Computed values

compound; symmetry; system; method; remark; result; experimental value
mascagnite ((NH4)2SO4); -; -; r2SCAN+rVV10 shifted to the HSE06 gap; -; "RI at 589 nm (along a) 1.55; refractive index nb at 589 nm 1.54; refractive index for 589 nm light polarised parallel to the c-axis 1.55"; refractive index 1.52 (at 500 nm), refractive index 1.53 (at 500 nm)
ZrIrSn; P-62m; Ir-193 Mossbauer data; r2SCAN meta-GGA; -; mean IS (vs. metallic Ir) 0.62 mm/s; -
Ca2Ni3PtSi4; P-4m2; -; r2SCAN meta-GGA; -; "real part of the relative permittivity at 633 nm -5.6; imaginary permittivity ε″ at 633 nm 13"; -
Hf2Mn; Cmcm; -; r2SCAN meta-GGA; -; "magnetization 0.65 T; spin polarisation P(EF) -1 %"; -
MnPt; P4/mmm; -; r2SCAN meta-GGA; -; "mean Bader atomic volume of manganese 10.2 Å^3; mean Bader atomic volume of platinum 19.1 Å^3"; -
C17H13F3O2S; P-1; -; r2SCAN+rVV10; -; "number of electrons in occupied 3p states per S atom 3.9; barycentre of the filled part of the S 3p band referenced to the valence band edge Ev -2.71 eV; number of electrons in occupied 2p states per F atom 5.2; barycentre of the filled part of the F 2p band referenced to the valence band edge Ev -6.12 eV"; -
Y2MgIn; Fm-3m; -; r2SCAN meta-GGA; -; "unscreened Drude plasma frequency ħω_p 2.83 eV; energy of the lowest-lying plasmon 12.22 eV; onset of interband transitions 0.56 eV; opaque-surface solar absorptance α_sol 45 %; daylight transmission at 10 nm thickness 22 %; mean interband ε″ (800–2500 nm) 25"; -
Ba2CuAl4Si3; P-4m2; -; r2SCAN meta-GGA; -; "barium 5d density of states at the Fermi energy per eV per barium atom 0.34; copper 3d density of states at the Fermi energy per eV per copper atom 0.068; aluminum 3p density of states at the Fermi energy per eV per aluminum atom 0.23; silicon 3p density of states at the Fermi energy per eV per silicon atom 0.11"; -
Cr2Ni5Rh2; P-1; -; r2SCAN meta-GGA; -; "electric field gradient Vzz at Cr -1.46 ×10²¹ V/m²; (Vxx − Vyy)/Vzz at the Cr site 0.67; abs(CQ) for Cr 5.30 MHz; maximum chromium nuclear quadrupole resonance (NQR) frequency 2.84 MHz; electric field gradient Vzz at Rh 3.37 ×10²¹ V/m²; (Vxx − Vyy)/Vzz at the Rh site 0.52"; -
HoZn3P3; P63/mmc; -; HSE06 hybrid DFT; 4f levels left out; calculated Eg 0.79 eV; -
KTe2F9; P-1; -; r2SCAN+rVV10 shifted to the HSE06 gap; -; "refractive index extrapolated to infinite wavelength 1.60; high-frequency dielectric constant ε∞ 2.55; real part of the complex refractive index at 589 nm 1.62; double refraction at long wavelengths 0.056; Δn(589 nm) 0.062; Abbe number (νd) 44"; -
Sr3Pt4Ga2; C2/m; -; r2SCAN meta-GGA; -; ρλ along the worst axis 42.8 ×10⁻¹⁶ Ω m²; -